Within HSE06+SOC, p-type transport in YCuOSe (#129) is found to have an absolute Seebeck coefficient S(T = 300 K) at doping level N = 1e+18 cm⁻³ of 509 μV K⁻¹, an absolute Seebeck coefficient S(T = 300 K) at doping level N = 1e+19 cm⁻³ of 319 μV K⁻¹, an absolute Seebeck coefficient S(T = 300 K) at doping level N = 1e+20 cm⁻³ of 167 μV K⁻¹ and an absolute Seebeck coefficient S(T = 300 K) at doping level N = 1e+21 cm⁻³ of 61 μV K⁻¹.